Simulation summary

[HSE06 hybrid DFT] cubic magnesium silicide (Fm-3m), V_Mg center: acceptor ionization energy (0/1−) = 0.03 eV, (0/1−) charge transition level below the CBM = 0.54 eV, (1−/2−) charge transition level above the VBM = 0.10 eV, (1−/2−) charge transition level below the CBM = 0.46 eV
[r2SCAN meta-GGA] trigonal Pt2ZnAl2 (P-3m1), (01-11) slab, outermost layer Al, subsurface Pt: WF = 4.46 eV
[r2SCAN+U] monoclinic Ba2GdMoO6 (C2/m), (001) slab, outermost layer O, subsurface GdMoO2, from the bulk band edges: ionization potential = 4.13 eV
[r2SCAN meta-GGA] SmMoO4Cl (C2/m), neutral Sm vacancy, Sm-rich: E_form = 13.47 eV